Computed values

Compound & Space group & Method & Result \\
\hline
Sc(OH)I2·5H2O & P-1 & r2SCAN+rVV10 & stiffness matrix element C$_{24}$ -3.4 GPa; stiffness matrix element C$_{25}$ -5.3 GPa; stiffness matrix element C$_{26}$ 2.5 GPa; stiffness matrix element C$_{34}$ -2.3 GPa; stiffness matrix element C$_{35}$ -4.4 GPa; stiffness matrix element C$_{36}$ 4.4 GPa \\
FeIrPt2 & No. 65 & DFT-r2SCAN & absorptive part of the interband relative permittivity at 0.5 eV 101; absorptive part of the interband relative permittivity at 0.75 eV 59; absorptive part of the interband relative permittivity at 1 eV 42; absorptive part of the interband relative permittivity at 1.25 eV 40; absorptive part of the interband relative permittivity at 1.5 eV 37; absorptive part of the interband relative permittivity at 2 eV 29 \\
CuZr4Se4S4 & F-43m & DFT-r2SCAN & volume per atom 22.6 A^3/atom \\
CuPu$_{3}$S$_{6}$ & Cmc2$_{1}$ & DFT-HSE06 & computed energy gap 0.58 eV \\
Y$_{4}$PtTe$_{2}$S & P2/m & r2SCAN+rVV10 & ε$_{1}$ at 633 nm 3.9; Im(ε) at 633 nm 5.0 \\
TaNb$_{5}$W$_{6}$ & Immm & DFT-r2SCAN & resistivity–mean free path product along the worst axis 7.98 ×10⁻¹⁶ Ω m² \\
Li2U4W4O25 & C2/c & r2SCAN shifted to the HSE06 gap + spin-orbit coupling & refractive index n (λ → ∞) 2.03; high-frequency dielectric constant ε$_{∞}$ 4.14; n(589 nm) 2.10; optical anisotropy Δn in the long-wavelength limit 0.068; refractive-index anisotropy at 589 nm 0.078; Abbe coefficient 21 \\
InSnF$_{3}$ & Cm & r2SCAN+rVV10 & ⟨q$_{Bader}$⟩(In) 0.90 e; ⟨q$_{Bader}$⟩(Sn) 1.51 e; ⟨q$_{Bader}$⟩(F) -0.80 e \\
Na$_{5}$AgGe$_{2}$S$_{7}$ & C2/c & DFT-r2SCAN & b-axis electron effective mass 0.37 m_0; m$_{e}$* at 18° from [10−1] 0.39 m_0; m$_{e}$* at 9° from [101] 0.47 m_0 \\
SrCaTi2Ge2O10 & P21 & DFT-r2SCAN & modulus of rigidity 49.3 GPa; Young's modulus E 130 GPa; Poisson's ratio σ 0.31; mass per unit volume 4.41 g cm⁻³; incompressibility K 109 GPa; A$_{U}$ 4.1 \\
Ta4Ga2N & Pbam & DFT-r2SCAN & resistivity–mean free path product along the worst axis 38.8 ×10⁻¹⁶ Ω m² \\
Ti$_{3}$NbGe$_{2}$C$_{2}$ & P3m1 & DFT-r2SCAN & unscreened Drude plasma energy 4.60 eV; minimum Drude plasma frequency over polarization directions 3.36 eV; energy of the lowest-lying plasmon 20.68 eV; solar absorptivity of the opaque material 45 %; visible light transmittance of a 10 nm film 28 %; bandwidth of hyperbolic dispersion 0.00 eV \\